Calculated properties

compound	symmetry	case	method	result
ordered In0.5Ga0.5As0.75Sb0.25	#156	under biaxial strain of +1% in the (0001) plane, other dimensions fixed	GFN1-xTB (tight binding)	E_strained − E_unstrained 1.897 meV atom⁻¹; average of the two in-plane principal stresses (tension taken as positive) 1.109 GPa
Ti3TaCN3	P4/mmm	-	HSE	cell volume per atom 10 Å³/atom